When KRbH2 [P4/mmm] is calculated with DFT-PBEsol, the static k value is 9.0. When CsRbH2 [P4/mmm] is calculated with DFT-PBEsol, the static k value is 10.8. We ran DFT-PBEsol on Li₈Se₃S [Pm3̄m] and found that its static k value is 7.8. We ran DFT-PBEsol on TaPO5 [P4/nmm] and found that its static k value is 12.8.